Computed values

amorphous InGaZnO4 generated with a cooling rate of 3 K/ps, O atom (bonded to 3 In and 1 Ga at 1.85 to 2.30 Å), defect-free, melt-quenched sample 8 by HSE06 on r2SCAN geometries (remark: such values missed their lab check; a learned potential made the glass) → quadrupole coupling C_Q of ¹⁷O -3.29 MHz